DFT results

Within r²SCANh, Sr24Sb8(BTeO2)(BO3)7 (Amm2) is found to have a calculated band gap of 2.8 eV.

Within DFT (r2SCAN), hexagonal LaRhIn (P-62m, No. 189) is found to have a calculated band gap of 0.0 eV.

Within DFT (r2SCAN), monoclinic Ca7Zr4VO16 (Cm, No. 8) is found to have a calculated band gap of 1.2 eV.

Within hybrid DFT (HSE06), monoclinic dibismuth trimolybdenum dodecaoxide (P21/c, No. 14) is found to have a calculated band gap of 3.7 eV. In experiments on it, the band gap is 2.88 eV.

Within r²SCAN0, rhombohedral Pd8Pt7TiF48 (R-3, No. 148) is found to have a calculated band gap of 4.7 eV.

Within DFT (r2SCAN), orthorhombic Ca4Au3Ga (Pmm2, No. 25) is found to have a calculated band gap of 0.0 eV.

orthorhombic Li3AlGeO5 (Pna21, No. 33) was studied in hybrid DFT (HSE06), where its calculated band gap equals 6.1 eV.

Within DFT (r2SCAN), Ca2Mg(PO4)2 (P21/c) is found to have a calculated band gap of 6.1 eV.